Computed values

p(2×2)-reconstructed Ge(100) slab (initially adsorbate-free, tilted dimers) with F added at a surface density of 6.3 nm⁻², recoil ejection of F from the surface, kick along the outward normal to the F atom, which has 1 F-Ge bond to the surface and is outermost, 1.28 nm² cell at 0 K; r²SCAN (remark: this method missed its lab check on differences between elements' cohesive energies); frozen-geometry removal energy E_rem of neutral F 4.65 eV